Calculations on an isolated sheet of monoclinic SnPtS₂Se₂ in #12 (2-layer-thick film) with r²SCAN+rVV10 yield an electron affinity (EA) of 4.95 eV.